Computed values

At the r2SCAN meta-GGA level, the (10-10) surface of Zr2PdAl3 [P63/mmc] (13.9 Å film) shows a mean nearest-neighbour distance of 2.731 Å, a slab thickness between the outermost nuclei of 12.51 Å and a shortest nearest-neighbor distance of 2.527 Å.
At the r2SCAN meta-GGA level, the (11-20) surface of MgLaNi2Ga2 [P-3m1] (4.2 Å film) shows a mean nearest-neighbour distance of 2.468 Å, a slab thickness between the outermost nuclei of 2.693 Å and a shortest nearest-neighbor distance of 2.322 Å.
According to DFT (PBEsol), the (110) surface of BaMg [P4/mmm] (12.2 Å film) has a mean nearest-neighbour distance of 3.564 Å, a slab thickness between the outermost nuclei of 9.389 Å and a shortest nearest-neighbor distance of 3.535 Å.
At the HSE06 hybrid DFT level, Ga<sub>2</sub>GeO<sub>5</sub>(0 0 1) surface [#63] (14.4 Å film) shows a mean nearest-neighbour distance of 1.854 Å, a slab thickness between the outermost nuclei of 12.53 Å and a shortest nearest-neighbor distance of 1.760 Å.
At the r2SCAN meta-GGA level, Au<sub>2</sub>Sn(1 0 1) surface [#139] (13.6 Å film) shows a mean nearest-neighbour distance of 2.788 Å, a slab thickness between the outermost nuclei of 12.25 Å and a shortest nearest-neighbor distance of 2.754 Å.
According to HSE06 hybrid DFT, C<sub>2</sub>ScSe<sub>2</sub>Y<sub>3</sub>(11-20) surface [#156] (5.5 Å film) has a mean nearest-neighbour distance of 2.401 Å, a slab thickness between the outermost nuclei of 4.620 Å and a shortest nearest-neighbor distance of 2.130 Å.
According to r2SCAN meta-GGA, AgScZn<sub>2</sub>(1 1 0) surface [#216] (4.5 Å film) has a mean nearest-neighbour distance of 2.727 Å, a slab thickness between the outermost nuclei of 2.915 Å and a shortest nearest-neighbor distance of 2.719 Å.
According to r2SCAN meta-GGA, AlCuNiZr(11-20) surface [#187] (6.2 Å film) has a mean nearest-neighbour distance of 2.489 Å, a slab thickness between the outermost nuclei of 4.211 Å and a shortest nearest-neighbor distance of 2.375 Å.
At the HSE06 hybrid DFT level, Cl<sub>6</sub>CsMgTl(11-20) surface [#149] (13.3 Å film) shows a mean nearest-neighbour distance of 2.579 Å, a slab thickness between the outermost nuclei of 13.16 Å and a shortest nearest-neighbor distance of 2.276 Å.
At the r2SCAN meta-GGA level, MnRh<sub>3</sub>Zr<sub>4</sub>(1 1 0) surface [#123] (4.6 Å film) shows a mean nearest-neighbour distance of 2.520 Å, a slab thickness between the outermost nuclei of 2.490 Å and a shortest nearest-neighbor distance of 2.348 Å.
At the HSE06 hybrid DFT level, the (001) surface of BaTiO3 [C2/m] (18.1 Å film) shows a mean nearest-neighbour distance of 1.973 Å, a slab thickness between the outermost nuclei of 16.84 Å and a shortest nearest-neighbor distance of 1.692 Å.
According to r2SCAN meta-GGA, AgSr<sub>2</sub>(1 0 1) surface [#140] (15.8 Å film) has a mean nearest-neighbour distance of 3.205 Å, a slab thickness between the outermost nuclei of 14.19 Å and a shortest nearest-neighbor distance of 2.975 Å.
At the r2SCAN meta-GGA level, Heusler InPd<sub>2</sub>Ti(1 1 0) surface (4.5 Å film) shows a mean nearest-neighbour distance of 2.587 Å, a slab thickness between the outermost nuclei of 2.733 Å and a shortest nearest-neighbor distance of 2.500 Å.
According to DFT (PBEsol), LaP<sub>2</sub>Ru<sub>2</sub>(1 0 1) surface [#139] (3.8 Å film) has a mean nearest-neighbour distance of 2.409 Å, a slab thickness between the outermost nuclei of 2.416 Å and a shortest nearest-neighbor distance of 2.252 Å.
At the HSE06 hybrid DFT level, At<sub>2</sub>Cl<sub>2</sub>Cs<sub>2</sub>Sn(1 0 0) surface [#139] (5.6 Å film) shows a mean nearest-neighbour distance of 3.057 Å, a slab thickness between the outermost nuclei of 3.329 Å and a shortest nearest-neighbor distance of 2.572 Å.
According to r2SCAN meta-GGA, the (100) surface of Rb2PtTe2 [Immm] (6.0 Å film) has a mean nearest-neighbour distance of 2.965 Å, a slab thickness between the outermost nuclei of 4.438 Å and a shortest nearest-neighbor distance of 2.532 Å.
According to r2SCAN meta-GGA, Ir<sub>3</sub>Zn(1 0 0) surface [#139] (7.6 Å film) has a mean nearest-neighbour distance of 2.627 Å, a slab thickness between the outermost nuclei of 5.951 Å and a shortest nearest-neighbor distance of 2.583 Å.
According to r2SCAN meta-GGA, C<sub>2</sub>Hf<sub>4</sub>N<sub>3</sub>Nb(0 1 0) surface [#8] (9.0 Å film) has a mean nearest-neighbour distance of 2.165 Å, a slab thickness between the outermost nuclei of 6.943 Å and a shortest nearest-neighbor distance of 2.020 Å.
According to r2SCAN meta-GGA, the (010) surface of Hg3Se2Te [Cc] (6.7 Å film) has a mean nearest-neighbour distance of 2.656 Å, a slab thickness between the outermost nuclei of 5.084 Å and a shortest nearest-neighbor distance of 2.618 Å.
At the r2SCAN meta-GGA level, MoNiSi(0 1 0) surface [#62] (9.0 Å film) shows a mean nearest-neighbour distance of 2.326 Å, a slab thickness between the outermost nuclei of 7.463 Å and a shortest nearest-neighbor distance of 2.225 Å.
At the r2SCAN meta-GGA level, the (100) surface of Ba4LaO5 [I4] (17.1 Å film) shows a mean nearest-neighbour distance of 2.484 Å, a slab thickness between the outermost nuclei of 16.68 Å and a shortest nearest-neighbor distance of 2.281 Å.
According to r2SCAN meta-GGA, Ag<sub>3</sub>Al(11-20) surface [#187] (8.7 Å film) has a mean nearest-neighbour distance of 2.720 Å, a slab thickness between the outermost nuclei of 7.112 Å and a shortest nearest-neighbor distance of 2.648 Å.
According to r2SCAN meta-GGA, AgCu<sub>2</sub>Mg(1 0 0) surface [#139] (9.6 Å film) has a mean nearest-neighbour distance of 2.637 Å, a slab thickness between the outermost nuclei of 8.029 Å and a shortest nearest-neighbor distance of 2.566 Å.
According to HSE06 hybrid DFT, Al<sub>2</sub>O<sub>3</sub>(0 0 1) surface [#15] (11.6 Å film) has a mean nearest-neighbour distance of 1.747 Å, a slab thickness between the outermost nuclei of 10.56 Å and a shortest nearest-neighbor distance of 1.644 Å.
At the DFT (PBEsol) level, the (001) surface of La2In [Pnma] (4.9 Å film) shows a mean nearest-neighbour distance of 3.210 Å, a slab thickness between the outermost nuclei of 3.570 Å and a shortest nearest-neighbor distance of 3.122 Å.
At the r2SCAN meta-GGA level, Ga<sub>2</sub>NSc<sub>6</sub>(1 1 1) surface [#225] (15.0 Å film) shows a mean nearest-neighbour distance of 2.366 Å, a slab thickness between the outermost nuclei of 12.80 Å and a shortest nearest-neighbor distance of 2.151 Å.
At the r2SCAN meta-GGA level, As<sub>5</sub>GaIn<sub>4</sub>(11-20) surface [#160] (8.5 Å film) shows a mean nearest-neighbour distance of 2.570 Å, a slab thickness between the outermost nuclei of 7.085 Å and a shortest nearest-neighbor distance of 2.426 Å.
According to r2SCAN meta-GGA, CHfSiZr(1 1 0) surface [#123] (7.5 Å film) has a mean nearest-neighbour distance of 2.400 Å, a slab thickness between the outermost nuclei of 5.978 Å and a shortest nearest-neighbor distance of 2.245 Å.
According to r2SCAN meta-GGA, Nb<sub>4</sub>PtTa<sub>5</sub>(1 1 0) surface [#123] (9.3 Å film) has a mean nearest-neighbour distance of 2.741 Å, a slab thickness between the outermost nuclei of 7.020 Å and a shortest nearest-neighbor distance of 2.713 Å.
At the HSE06 hybrid DFT level, the (100) surface of Cd5STe4 [Imm2] (9.0 Å film) shows a mean nearest-neighbour distance of 2.679 Å, a slab thickness between the outermost nuclei of 7.441 Å and a shortest nearest-neighbor distance of 2.483 Å.
According to HSE06 hybrid DFT, GaNO<sub>2</sub>Zn<sub>2</sub>(1 0 0) surface [#36] (4.8 Å film) has a mean nearest-neighbour distance of 1.900 Å, a slab thickness between the outermost nuclei of 3.022 Å and a shortest nearest-neighbor distance of 1.889 Å.
At the r²SCAN+D3(BJ) level, a nanosheet of Br<sub>2</sub>CdI<sub>2</sub>Pb [#12] (3 layers) shows a mean nearest-neighbour distance of 2.923 Å, a separation of the outermost nuclei along the surface normal of 16.93 Å and a mean interlayer spacing ⟨d⟩ of 6.661 Å.